Crystal, Symmetry, System, Method, Remark, Highest Γ-point phonon frequency [cm⁻¹]
AgSeO3, P21/m, -, r2SCAN, without LO-TO splitting, 814
RaSrSe2, R-3m, -, PET-MAD-S 1.6 (machine-learned potential), without LO-TO splitting, 149
HgZn₂SeTe₂, "Imm2, #44", -, PBEsol, without LO-TO splitting, 194
B₃N₂P, "I4̄m2, #119", at 12 GPa, GFN1-xTB (tight binding), without LO-TO splitting, 1029